First-principles data

triclinic RbGeNbS₅ (P1̄) by r²SCAN+rVV10 -> volume per atom 25 Å³/atom
PdIn2Sn2 (I41/amd) by r2SCAN -> ⟨V_Bader⟩(Pd) 21.6 Å³, ⟨V_Bader⟩(In) 23.9 Å³, ⟨V_Bader⟩(Sn) 26.8 Å³
monoclinic C₁₅H₁₄ClN (Cc) by r²SCAN+rVV10 -> minimum C–H interatomic distance 1.08 Å, minimum C–N interatomic distance 1.28 Å, nearest-neighbour C–C distance 1.38 Å, minimum C–Cl interatomic distance 1.74 Å
RbNaPuBr6 (P-31c) by r²SCAN+U -> minimum Pu–Br interatomic distance 2.77 Å, minimum Na–Br interatomic distance 2.96 Å, minimum Rb–Br interatomic distance 3.44 Å
triclinic C₁₂H₉N₅PtS₂ (P1̄) by r²SCAN+rVV10 -> Pt 5d orbital occupancy per atom 8.6, occupied Pt 5d band centre relative to the VBM -2.17 eV, C 2p orbital occupancy per atom 2.5, occupied C 2p band centre relative to the VBM -5.17 eV, N 2p orbital occupancy per atom 3.5, occupied N 2p band centre relative to the VBM -4.63 eV
monoclinic Rb₅Hf₂F₁₃ (rubidium hafnium fluoride) (C2/m) by r²SCAN shifted to the HSE06 gap -> index of refraction at 589 nm for light polarized 18° from the c-axis 1.44, refractive index at 589 nm for light polarized at 10° to a 1.45, refractive index n along [010] at λ = 589 nm 1.45
Cu4TiSe4 (I-42m) by r2SCAN -> Ti-site Vzz 0.175 ×10²¹ V/m², EFG asymmetry parameter η at the Ti site 0.00, modulus of the titanium nuclear quadrupole coupling e²Qq/h 1.05 MHz, highest Ti NQR frequency 0.225 MHz, Se-site Vzz -2.25 ×10²¹ V/m², EFG asymmetry parameter η at the Se site 0.29
MnTa2S6 (P-1) by r²SCAN+rVV10 shifted to the HSE06 gap -> long-wavelength limit of the optical refractive index n∞ 3.33, high-frequency dielectric constant 11.1, index of refraction at 589 nm 3.76, static electronic birefringence 0.995, birefringence Δn at 589 nm 1.693, photon energy at which the direct absorption coefficient reaches 1 μm⁻¹ 0.82 eV
tetragonal intermetallic YMgSn (I4/mmm) by r2SCAN -> elastic stiffness constant C11 113 GPa, elastic stiffness constant C12 51.3 GPa, elastic stiffness constant C13 22.5 GPa, elastic stiffness constant C33 134 GPa, elastic stiffness constant C44 33.5 GPa, elastic stiffness constant C66 68.8 GPa
orthorhombic BaAgAuS₂ (barium silver gold sulfide) (Cmme) by r2SCAN -> electron DOS mass mde 0.74 m₀, effective density of states in the conduction band at 300 K 1.6e+19 cm⁻³, ΔE to next CB 0.79 eV, hole mass 0.41 m₀, DOS effective mass m*_DOS (holes) 0.52 m₀, effective density of states for holes at T = 300 K 9.3e+18 cm⁻³
cubic intermetallic Tb₄MgIr (F4̄3m) by r2SCAN -> intensity reflection coefficient at 450 nm 57 %, intensity reflection coefficient at 550 nm 56 %, intensity reflection coefficient at 633 nm 53 %, intensity reflection coefficient at 650 nm 54 %
orthorhombic Sr₄Pd₅As₅ (strontium palladium arsenide) (Cmcm) by r2SCAN -> plasma frequency 3.04 eV, √⟨v_F²⟩ 4.68 ×10⁵ m/s, λ × ρ0 28.0 ×10⁻¹⁶ Ω m², lowest plasma frequency ωp 2.32 eV, highest plasma frequency ωp in any direction 4.09 eV, product of bulk resistivity and mean free path (ρ0λ) along the optimal axis 16.4 ×10⁻¹⁶ Ω m²